DFT results

dimerized Si(100)-(2×1) with one terminal Si-F bond per dimer atom, etch step (*Si)2(*SiF)SiF + HF(g) → (*Si)(*SiF)SiF2 + *SiH (HF breaking the Si-Si back bond; biaxially strained by +2%), 1.23 nm² surface cell; transition-state theory on rev-vdW-DF2//r2SCAN+rVV10 (remark: r2SCAN+rVV10 missed its lab check on barriers); log base 10 of the number of barrier crossings per second per open site from the gas at 25 °C and 1 Torr -14.7; log base 10 of the number of barrier crossings per second per open site from the gas at 250 °C and 1 Torr -7.1; log base 10 of the number of barrier crossings per second per open site from the gas at 600 °C and 1 Torr -3.0; log10 of the rate constant in s⁻¹ for passage from the adsorbed state through the TS at 25 °C -10.9; log10 of the rate constant in s⁻¹ for passage from the adsorbed state through the TS at 250 °C -1.0; log10 of the rate constant in s⁻¹ for passage from the adsorbed state through the TS at 600 °C 4.2
amorphous SiO₂ surface with 4.1 OH groups per square nanometer, reaction O-H* + WF6 → O-WF5* + HF (first ligand exchange), 1.45 nm² supercell; transition-state theory on HSE06-D3(BJ)//r2SCAN+rVV10 with a ωB97M-V cluster correction (remark: r2SCAN+rVV10 missed its lab check on barriers; one patch of a glass that a learned potential made; the products lie above the transition state); decadic logarithm of the rate of passage over the barrier (s⁻¹ per empty site) starting from gas at 1 Torr and 100 °C 0.0; decadic logarithm of the rate of passage over the barrier (s⁻¹ per empty site) starting from gas at 1 Torr and 200 °C 0.2; decadic logarithm of the rate of passage over the barrier (s⁻¹ per empty site) starting from gas at 1 Torr and 300 °C 0.4; decadic logarithm of the rate of passage over the barrier (s⁻¹ per empty site) starting from gas at 1 Torr and 400 °C 0.5; lg(k/s⁻¹) for passage over the barrier from the adsorbed state at 100 °C 2.9; lg(k/s⁻¹) for passage over the barrier from the adsorbed state at 200 °C 4.7